First-principles data

According to RPBE//rev-vdW-DF2, the reaction HCOOH* → HCO* + OH* on Mo(110) precovered with 10.7 O per nm² (1.12 nm² cell) (remark: not checked against measurements; the layer rearranges into a lower form than its reference; the layer has a lower arrangement that the search missed) has an energy of reaction with all species adsorbed separately of -1.18 eV.
According to RPBE//rev-vdW-DF2, the reaction CH2CHCCH2O* → CHCHCCH2O* + H* on Ru(10-15) (remark: not checked against measurements) has an energy of reaction with all species adsorbed separately of -0.28 eV.